DFT results

When rhombohedral Li$_{2}$Hf$_{3}$Te$_{7}$ (R3, #146) is calculated with r2SCAN+rVV10, the bulk modulus is 30 GPa.
We ran DFT (r2SCAN) on tetragonal W$_{3}$P (P4/nmm, #129) and found that its mass density is 16.16 g cm⁻³, its cohesive energy (E$_{coh}$) is 6.93 eV/atom and its DOS at the Fermi level is 0.417 per eV per atom.